[DFT-PBE] trigonal gallium aluminum arsenide Ga2AlAs3 (P3m1): CBM effective mass = 0.05 mₑ
[DFT-PBEsol] orthorhombic SnSi2O6 (C222): CBM effective mass = 0.62 mₑ